First-principles data

formula & case & method & remark & result \\
\hline
reaction Ru(cymene)(tmm)* → Ru(cyclo[C(C(CH3)2)CHCHC(CH3)CHCH])(tmm)* + H* on Ru(0001) precovered with 3.8 NH per nm² & 1.59 nm² cell, cymene: p-cymene, tmm: trimethylenemethane & rev-vdW-DF2 & this method missed its lab check on clean surfaces' barriers; any barrier to entering the layer is left out & E$_{TS}$ relative to the gas-phase reactant -0.60 eV \\
the reaction Mo(PhEt)2* → Mo(cyclo[C(CHCH3)CHCHCHCHCH])(PhEt)* + H* on Mo(321) precovered with 5.4 CO per nm² & 1.67 nm² cell, PhEt: ethylbenzene & optB88-vdW//rev-vdW-DF2 & the same calculation in rev-vdW-DF2 missed its lab check on clean surfaces' barriers; the barrier may be too low, as DFT didn't follow the whole path & E$_{TS}$ relative to the gas-phase reactant -3.50 eV; transition-state energy relative to that on the clean surface, both referenced to the gas phase 1.52 eV \\
Ir(cod)(Cp)* → Ir(cyclo-CCH$_2$CH$_2$CHCHCH$_2$CH$_2$CH)(Cp)* + H* step on Ir(211) & cod: 1,5-cyclooctadiene & RPBE//rev-vdW-DF2 & the barrier may be far too high, as the path may not begin at the reactant's lowest pose & E$_{TS}$ relative to the gas-phase reactant -0.15 eV \\
reaction Rh(MeCp)(chd)* → Rh(cyclo[C(CH2)CHCHCHCH])(chd)* + H* on Rh(211) precovered with 11.2 H per nm² & 1.78 nm² cell, chd: 1,3-cyclohexadiene & RPBE//rev-vdW-DF2 & the saddle has no imaginary mode on a rigid slab & E$_{TS}$ relative to the gas-phase reactant 1.75 eV; transition-state energy relative to that on the clean surface, both referenced to the gas phase 1.24 eV \\